Simulation summary

TaAl (space group I41/amd), Ge substituting for Al, 1 in 18 | PBEsol | energy of substitution: 0.02 eV